Calculated properties

CaLaPd$_{2}$As$_{2}$ (space group P$\bar{3}$m1) by r2SCAN meta-GGA => e-ph resistivity at 300 K (I ∥ ab) 14.08 μΩ·cm, c-axis resistivity due to electron-phonon scattering at 300 K 519.4 μΩ·cm, λ$_{ep}$ 0.255, electronic mean free path ℓ at 300 K 13.73 nm
Ru$_{2}$PtNi (space group P4mm) by r2SCAN meta-GGA => e-ph resistivity at 300 K (I ∥ ab) 12.59 μΩ·cm, c-axis resistivity due to electron-phonon scattering at 300 K 18.13 μΩ·cm, λ$_{ep}$ 0.565, electronic mean free path ℓ at 300 K 4.367 nm